Simulation summary

Formula  Space group  Theory  Result
K2BiPaO6  Fm-3m  PBEsol  mass density 6.61 g/cm3; E_compound − E_competing phases -10 meV per atom
VTi3LaN5  Pmmn  PBEsol  mass density 6.32 g/cm3; E_compound − E_competing phases 75 meV per atom; DOS(EF) 0.40 per eV per atom
LuCuZnSe3  R3m  r2SCAN  mass density 6.66 g/cm3; E_compound − E_competing phases 18 meV per atom; cohesion energy 4.05 eV atom⁻¹
Rh4Zr8B19  P-3m1  r2SCAN  mass density 6.90 g/cm3; E_compound − E_competing phases 63 meV per atom; cohesion energy 6.82 eV atom⁻¹; DOS(EF) 0.23 per eV per atom
Ga2Ti2O7  C2/c  r2SCAN  mass density 4.24 g/cm3; E_compound − E_competing phases 72 meV per atom; cohesion energy 5.87 eV atom⁻¹
Sn5Sb6  R-3m  r2SCAN  mass density 6.75 g/cm3; E_compound − E_competing phases 33 meV per atom; cohesion energy 2.85 eV atom⁻¹; DOS(EF) 0.37 per eV per atom
Cu15YSr40O64  I-4m2  r2SCAN+U  mass density 5.39 g/cm3; E_compound − E_competing phases 59 meV per atom
ZrBaP2  R-3m  r2SCAN  mass density 4.82 g/cm3; E_compound − E_competing phases 39 meV per atom; cohesion energy 4.98 eV atom⁻¹; DOS(EF) 0.12 per eV per atom
Co3Ni4Al4Si14  R-3m  r2SCAN  mass density 4.29 g/cm3; E_compound − E_competing phases 54 meV per atom; cohesion energy 4.84 eV atom⁻¹; DOS(EF) 0.26 per eV per atom
Ta16CrAl7O48  Cmmm  r2SCAN  mass density 8.36 g/cm3; E_compound − E_competing phases 34 meV per atom; cohesion energy 7.10 eV atom⁻¹
ReNbO6  R3  r2SCAN  mass density 5.70 g/cm3; cohesion energy 6.01 eV atom⁻¹
AlCsGeO4  Pna2_1  r2SCAN  mass density 4.04 g/cm3; E_compound − E_competing phases -38 meV per atom; cohesion energy 5.24 eV atom⁻¹
Mg6NiFeO8  Immm  r2SCAN+U  mass density 4.29 g/cm3; E_compound − E_competing phases 23 meV per atom
Nb12RhLi59O60  P2/m  r2SCAN  mass density 3.37 g/cm3; E_compound − E_competing phases 18 meV per atom; cohesion energy 5.04 eV atom⁻¹
WLi4O5  P-1  r2SCAN  mass density 5.47 g/cm3; E_compound − E_competing phases -48 meV per atom; cohesion energy 5.24 eV atom⁻¹
AgMo4B4Sb  I-42m  r2SCAN  mass density 8.44 g/cm3; cohesion energy 5.61 eV atom⁻¹; DOS(EF) 0.38 per eV per atom
TcSn4Ti14HfO40  P-1  r2SCAN  mass density 5.22 g/cm3; E_compound − E_competing phases 32 meV per atom; cohesion energy 6.36 eV atom⁻¹
Mg4ON2  Fd-3m  r2SCAN+rVV10  mass density 2.76 g/cm3; E_compound − E_competing phases 115 meV per atom; cohesion energy 4.25 eV atom⁻¹
zinc tantalate  R3  PBEsol  mass density 7.99 g/cm3; E_compound − E_competing phases 37 meV per atom
Fe4ThP12  Im-3  PBEsol  mass density 5.96 g/cm3
V2PdF12  R-3  r2SCAN+U+rVV10  mass density 3.92 g/cm3; E_compound − E_competing phases -16 meV per atom
PaAlBr4Cl3F  P1  r2SCAN  mass density 3.46 g/cm3; E_compound − E_competing phases 61 meV per atom; cohesion energy 3.97 eV atom⁻¹
CdLi2SiSe4  P-42_1m  r2SCAN  mass density 3.99 g/cm3; E_compound − E_competing phases 29 meV per atom; cohesion energy 3.32 eV atom⁻¹
Ca3HfSi2O9  P21/c  r2SCAN  mass density 4.26 g/cm3; E_compound − E_competing phases -9 meV per atom; cohesion energy 6.58 eV atom⁻¹